compound; system; method; remark; result
HfO2:Mg (Pca2₁, 6.25% cation-site substitution, 3.12% of O sites vacant for charge balance); (111)-oriented film, ε = 0% (biaxial), one Hf30Mg2O62 special quasirandom structure, monodomain, x1 along the long cell axis, x3 along P referenced to fluorite; LDA; not checked against measurements; "elastic constant C11 384 GPa; elastic constant C22 393 GPa; elastic constant C33 399 GPa; elastic constant C23 138 GPa; elastic constant C13 126 GPa; elastic constant C12 157 GPa"
amorphous phase of InGaZnO4 (270 K/ps quench); "In atom (bonded to 6 O; 3.98 Å from the defect) at interstitial H (charge -1; as H on metal; nearest metals Zn at 1.6 Å, Zn at 2.0 Å, In at 2.7 Å, Ga at 2.8 Å and Zn at 3.1 Å)"; LAK on r2SCAN geometries; "such values missed their lab check, which had only other elements; a learned potential made the glass; usually not the lowest form at this charge; includes a lasting rearrangement of the glass"; quadrupole coupling C_Q of ¹¹⁵In -147 MHz